First-principles data

HSE06 on r2SCAN geometries gives an O atom (bonded to 1 In and 3 Zn at 1.98 to 2.11 Å) in amorphous In-Zn oxide (In:Zn = 1:5) (defect-free, quenched sample 2) (remark: such values missed their lab check; a learned potential made the glass) a ¹⁷O quadrupolar coupling constant C_Q of -2.69 MHz.

r2SCAN on r2SCAN+rVV10 geometries predicts that an N atom (in C4H14N3Zr; bonded to 2 H and Zr; accepting an H bond from N) of the adsorbed product of the step N-Zr(NMe2)3* + NH3 → N-Zr(NH2)(NMe2)2* + HNMe2 (earlier: Zr(NMe2)4 binds at N-H and loses NMe2 as HNMe2) on β-Si3N4 (0001) with surface densities of 6.0 nm⁻² for NH2 and 6.0 nm⁻² for NH (coverage 0.67 per nm²) (remark: the product may have lower forms) has a ground-state Bader charge of N of -1.40 e, a Bader charge on core-ionised N, counting the hole's positive charge of -1.28 e and a Bader electron gain ΔN of the adsorbate in response to core ionization (overestimates the transferred charge) of 0.17.

r2SCAN+rVV10 gives a MoS2 monolayer with Cl on 11.5 S sites per nm² (1.40 nm² cell) (remark: from a provisional projection) an average Mo-S back-bond ICOHP before surface modification (bonds that stay intact, surface Mo that receives 3 added Cl) of -3.46 eV and a mean ICOHP per intact Mo–S back bond in the modified surface, surface Mo carrying 3 added Cl of -3.51 eV.

PBE0-D3(BJ) gives gaseous SeMeI a Se-L bond length (L bound through C) of 1.941 Å, a Se-L bond length (L bound through I) of 2.504 Å, an intrinsic atomic orbital charge on the central Se of 0.09 e and a central-atom Se charge from Bader charge analysis of 0.11 e.

r2SCAN+rVV10//rev-vdW-DF2 predicts that the elementary step N2H4* + Cl* ⟶ NH2NH* + HCl* on Cl-precovered Ru(0001) at 6.9 Cl per nm² (1.02 nm² cell) (remark: not checked against measurements; an adsorbed state may be short-lived) has a ΔE_rxn (species adsorbed separately) of 1.27 eV.

PBE0-D3(BJ)//ωB97X-D3(BJ) predicts that the capture of a free electron by vapor-phase Sn(SH)3 with dissociation to Sn(SH)2⁻ + SH (remark: not checked against measurements) has a thermochemical threshold at 0 K of 0.16 eV.

harmonic transition-state theory on RPBE//rev-vdW-DF2 gives the reaction AlCpI2* → AlI2* + (Cp)* on Al/Co-terminated CoAl(110) (remark: a bond is so stretched that an adsorbate may be little more than its pieces; close to its periodic image, so may depend on the cell's size; the barrier may be far too high, as the path may not begin at the reactant's lowest pose; only an estimate, as no saddle converged) a log10(k_1/s⁻¹), forward step, T = 200 °C of 8.7, a log10(k_1/s⁻¹), forward step, T = 300 °C of 9.6 and a log10(k_1/s⁻¹), forward step, T = 400 °C of 10.1.

optB88-vdW//rev-vdW-DF2 predicts that CH2CHCCHCHCHC adsorbed on Rh(111) (remark: the same calculation in rev-vdW-DF2 missed its lab check) has a formation energy w.r.t. CH4(g) + H2(g) of 5.96 eV.

r2SCAN+rVV10 predicts that HBr adsorbed on bare monoclinic ZrO2(-111) (coverage 0.75 per nm², intact) (remark: at best metastable, as a reacted form is lower in r2SCAN+rVV10) has an adsorbate net charge from Bader analysis of 0.04 e and a vacuum-level change caused by the adsorbate of -0.30 eV.

rev-vdW-DF2//r2SCAN+rVV10 gives the removal of one surface atom as Ti(g) on initially bare TiN(100) after substitution of 2.8 N per nm², each by 3 Cl (0.71 nm² cell) (remark: not checked against measurements; a rebuilt layer, which a real surface needn't reach; an upper bound) an energy cost of removal at the easiest site found, with any ligands abstracted from the surface of 7.43 eV.

scalar-relativistic r2SCAN gives an isolated system of one neutral barium atom and one neutral mercury atom (lowest electronic state found, head-on collision, by centre-of-mass energy) (remark: not checked against measurements) an internuclear separation at closest approach for E = 1000 eV of 0.785 Å and an internuclear separation at closest approach for E = 3000 eV of 0.577 Å.

r2SCAN+rVV10 predicts that a free-standing (001) film of 6 cation layers cut from brookite (Pbca) TiO2 (indexed on a 9.2 × 5.4 × 5.1 Å cell, with 5 H2O taken up on each face per 50 Å² cell) (remark: not checked against measurements; some molecules are loosely bound and turn easily; sensitive to the arrangement of H; the k-mesh can miss a band edge) has an ionization energy of the surface with the higher vacuum level of 6.78 eV, a depth of the valence band maximum below the lower of the two surface vacuum levels of 6.04 eV, a χ (face with higher E_vac) of 3.99 eV, an electron affinity of the surface with the lower vacuum level of 3.25 eV and a computed band gap (counting any surface states) of 2.80 eV.

B2GP-PLYP-D3(BJ)//ωB97X-D3(BJ) predicts that the gas-phase dissociative ionization e⁻ + CuCl(CNMe) → Cu(CNMe)⁺ + Cl + 2 e⁻ (CNMe: methyl isocyanide) (remark: not checked against measurements) has a thermochemical threshold at 0 K of 10.72 eV.

rev-vdW-DF2 predicts that Al(CH3)F on the Al/Ni-terminated (110) surface of NiAl has a q_ads (Bader) of 0.27 e, an adsorption-induced work function shift Δφ for a surface area of 0.94 nm² per adsorbate of -0.16 eV and a highest harmonic vibrational frequency of the adsorbate of 3016 1/cm.

RPBE on r2SCAN+rVV10 geometries predicts that single Ni atom on freestanding 1H-phase MoSe2 monolayer with two Se vacancies on opposite faces at nearest sites (remark: not checked against measurements; the top is a crossing of two electronic states) has a penetration barrier through the sheet from the landing site of 1.63 eV.

r2SCAN predicts that a Ge dangling bond (backed by two Ge and one O) with B in place of the Ge near the interface of Al2O3 on Ge(001) (0.8 Å into the Ge from interface 1, the upper (001) face of Ge against Al2O3) (remark: one site in one model; one charge is only metastable; the defect moves or rebonds away from this site; the same calculation in HSE06 missed its lab check) has a (-1/-2) charge transition level above the Ge VBM of 0.32 eV.

LDA gives polar orthorhombic (Pca21) ZrO2 with Y on 6.25% of the cation sites and compensating vacancies on 1.56% of the O sites, with the dopants filling adjacent cation planes in turn, normal to the polar phase's c axis (stress-free, Zr30Y2O63 cell, uniform polarization reversal through the tetragonal structure) (remark: the same calculation in r2SCAN+rVV10 missed its lab check; real films switch at far lower fields) a homogeneous-switching coercive field from the path's steepest slope, forward of 7.8 MV/cm and a theoretical intrinsic coercivity from the steepest slope of the polarization-reversal path, backward of 6.6 MV/cm.

r2SCAN-D4//ωB97X-D3(BJ) gives the capture of a free electron by vapor-phase SbO2(OH) with dissociation to SbO2⁻ + OH (remark: not checked against measurements) a thermochemical threshold at 0 K of -0.66 eV.

PBE0-D3(BJ)//ωB97X-D3(BJ) gives gaseous AsCl2(NHMe) (name: dichloro(methylamino)arsine) (remark: not checked against measurements; the ion is at best metastable) an adiabatic ionization energy of 8.81 eV.

PBE0-D3(BJ) gives the gas-phase reaction Si(nBu)(OMe)3 → SiH(OMe)3 + C4H8 (C4H8: 1-butene) an imaginary frequency of the transition state (absolute value) of 519 1/cm, a TS C-H bond distance (cleaving bond) of 1.814 Å, a TS Si-C bond distance (cleaving bond) of 2.144 Å and a transition-state Si-H bond length (bond being formed) of 1.578 Å.

DD-PBE0 on r2SCAN geometries predicts that an extra K atom in amorphous InGaZnO4 (charge +1, mean over cells) (remark: not checked against measurements; a learned potential made the glass; a lower path may be missing) has an overall barrier to travel 10 Å from the most stable position of 3.09 eV.

r2SCAN predicts that an O atom (bonded to 1 In, 1 Ga and 2 Zn; 2.72 Å from the defect) at an O vacancy holding one H (charge +1; as H on metal; the missing O was bonded to 1 In and 3 Zn; nearest metals Zn at 1.8 Å, In at 2.1 Å, Zn at 2.3 Å, Zn at 2.5 Å and Zn at 3.6 Å) in amorphous In-Ga-Zn oxide (In:Ga:Zn = 1:1:2) (remark: not checked against measurements; a learned potential made the glass; without the cell's charged background, about 0.2 eV higher per unit of positive charge; with the core hole its sign may differ) has an O 1s binding energy shift without final-state effects, relative to the O average in the defect-free film of 0.65 eV and an initial-state ΔBE(O 1s) vs. the same atom without the defect of 0.52 eV.

PBEsol + Boltzmann transport with a constant mean free path predicts that orthorhombic CaNiIn2 [Cmcm, no. 63] (r2SCAN structure, axes a < c < b) (remark: the same calculation in r2SCAN missed its lab check; a component's sign depends on the scattering that is assumed) has a low-field Hall coefficient R_0 for H ∥ a at T = 295 K of -0.666 ×10⁻¹⁰ m³/C, an ordinary Hall effect (OHE) coefficient in a weak b-axis magnetic field at 295 K (negative for electrons) of 3.35 ×10⁻¹⁰ m³/C, a R_H (ordinary, B → 0, B ∥ c, T = 295 K, negative if electron-like) of -1.17 ×10⁻¹⁰ m³/C and an ordinary ⟨R_H⟩ (295 K, B → 0, orientation average) of 0.503 ×10⁻¹⁰ m³/C.

B2GP-PLYP-D3(BJ)//ωB97X-D3(BJ) predicts that the gas-phase dissociative ionization e⁻ + iPrOH → OiPr⁺ (rearranged) + H + 2 e⁻ (parent molecule: isopropanol) (remark: this method's mean absolute error is over its lab check's limit) has a thermochemical threshold at 0 K of 9.99 eV.